DFT results

With PBE+U, we obtain for SbFeO3 [R3m] a net moment of 1.00 μB/atom.